An ordered monolayer of the phosphonic acid C12H27O3P (R-PO(OH)2 → RPO3H* + ½ H2, R = dodecyl) on bare Rh(111) (3.22 molecules per nm², 1 per cell) was studied in rev-vdW-DF2 (remark: this kind of calculation missed its lab check; such changes were mostly too negative), where its change in work function on coating equals -1.41 eV.
A Zn atom (neighbours O at 1.93, 1.96, 1.97 and 2.09 Å; nearest metal In at 3.00 Å; 2.29 Å from the defect) at interstitial H (charge +1; as a hydroxyl; nearest metals Zn at 2.3 Å, Ga at 2.4 Å, Zn at 2.8 Å, Zn at 2.9 Å and Zn at 3.1 Å) in amorphous InGaZnO₄ with a low mass density of 5.53 g cm⁻³ was studied in HSE06 ΔSCF on r²SCAN geometries (remark: not checked against measurements; a learned potential made the glass; without the cell's charged background, about 0.2 eV higher per unit of positive charge), where its core-level Zn 2p binding-energy shift (relative to its element's mean in the defect-free film) equals 0.47 eV.
Within r²SCAN+rVV10, the reaction O-H* + WF6 → O-WF5* + HF (first ligand exchange) on hydroxylated monoclinic HfO2(-111), with 2.3 terminal OH and 2.3 bridging OH per nm² (1.31 nm² cell) (remark: other bonds change too) is found to have a zero-point correction to the adsorption energy before reaction of 0.10 eV and a zero-point correction to the reaction energy (from the separated reactants to the separated products) of -0.05 eV.
the gas-phase reaction GeH3(OiPr) → GeH2(OiPr) + H was studied in a collision-limit estimate on ωB97M-V//PBE0-D3(BJ) (remark: not checked against measurements), where its log10 of an upper bound on the high-pressure rate constant in s⁻¹ (200 °C) equals -20.9, its log10 of an upper bound on the high-pressure rate constant in s⁻¹ (300 °C) equals -14.3 and its log10 of an upper bound on the high-pressure rate constant in s⁻¹ (400 °C) equals -9.7.
Within rev-vdW-DF2, the reaction cyclo[CCHCHCCHCH]* → CHCHCCHCHC* on W(110) is found to have a C-C distance in the transition state (breaking bond) of 2.00 Å, a magnitude of the transition state's imaginary frequency (rigid slab) of 370 cm-1, a net Bader charge on the adsorbate in the transition state of -2.02 e and a zero-point correction to the forward barrier of -0.08 eV.
the dication [In(CH₃N₅)(OH)(H₂O)₄]²⁺ in water (octahedral, singlet, ligand bound by 1 ring N, protonated at ring N; ligand, in any protonation state: 5-aminotetrazolate) was studied in ωB97M-V/SMD//B3LYP-D4 with 12 explicit outer waters, where its total intrinsic atomic orbital charge on the outer waters equals 0.58 e.
A C atom (bonded to 2 H, C and Ru) of intact adsorbed RuCpEt(CO)2 on p(2×1)-O/Mo(110) (0.5 ML, threefold hollow) (coverage 0.89 per nm²) was studied in RPBE ΔSCF on r²SCAN+rVV10 geometries (remark: not checked against measurements), where its core-level C 1s binding-energy shift (relative to C bonded to 2 H, C and Ru in gaseous RuCpEt(CO)2, after adding the adsorbate-free surface's work function) equals -1.12 eV.
Within DFT (LDA), In/F co-doped SrTiO₃ perovskite (1 In replacing Ti and 1 F replacing O per 4 f.u.) (lowest arrangement found, stress-free, space group P1, pseudocubic axes a ≤ b ≤ c) (remark: not checked against measurements; omits the quantum motion that keeps real SrTiO3 non-polar; includes local shifts around the defects) is found to have a mean polar displacement of Ti along a of 0.008 Å, a mean polar displacement of Ti along b of 0.009 Å and a mean polar displacement of Ti along c of 0.053 Å.
The reaction Mo(CO)6 → Mo(CO)5* + CO at a full inhibitor layer of 1,3-dimethylimidazol-2-ylidene (bound by IMe + H* → C5H9N2*; 0.7 per nm²) on a-SiO₂ with a surface OH coverage of 4.1 per nm² (1.45 nm² cell, gas at 10 Pa) was studied in transition-state theory on optB88-vdW//r²SCAN+rVV10 (remark: not checked against measurements; an unconfirmed saddle; one patch of a glass that a learned potential made; the slab has a lower form; with estimated vibrations), where its log10 of the net rate per site in s⁻¹, ignoring competing reactions (150 °C) equals -4.5, its log10 of the net rate per site in s⁻¹, ignoring competing reactions (250 °C) equals -3.7 and its log10 of the net rate per site in s⁻¹, ignoring competing reactions (350 °C) equals -3.1.
an isolated pair of neutral Ir and Tl atoms (lowest electronic state found, relative to the separate atoms) was studied in scalar-relativistic Hartree-Fock (remark: not checked against measurements), where its interaction energy (0.45 Å apart) equals 8160.0 eV, its interaction energy (0.5 Å apart) equals 5653.1 eV, its interaction energy (0.6 Å apart) equals 2937.6 eV, its interaction energy (0.7 Å apart) equals 1646.2 eV, its interaction energy (0.8 Å apart) equals 963.3 eV and its interaction energy (0.9 Å apart) equals 583.4 eV.
orthorhombic Pca2_1 HfO₂ with La and Si on 6.25% and 3.12% of the cation sites and compensating V_O on 1.56% of the O sites (stress-free, one quasi-random Hf29La2SiO63 cell, single domain, axis 1 the long one and 3 along the polarization as counted from fluorite) was studied in DFT-r2SCAN (remark: not checked against measurements; a more distorted form of the stress-free polar phase is lower), where its piezoelectric constant e33 equals -1.15 C/m², its piezoelectric constant e31 equals -1.65 C/m², its piezoelectric constant e32 equals -1.24 C/m², its piezoelectric constant e15 equals -0.20 C/m² and its piezoelectric constant e24 equals 0.65 C/m².
Within r²SCAN+rVV10, the reaction Si-O + H2O → Si-OH + H-O of one molecule with one Si-O bond in carbon-doped oxide (SiCOH) with one CH3 per Si (amorphous Si₂₂C₂₂O₃₃H₆₆ model) (at one 1.65 Å bond picked for a low transition state and for a low product, with the attacked Si bonded to 3 O and 1 C, and the leaving O to 2 Si at an angle of 128° to the bond) (remark: not checked against measurements; the glass is a bond-switching model) is found to have an energy of the molecule beside the bond before it reacts (relative to the free gas and the empty glass) of -0.45 eV.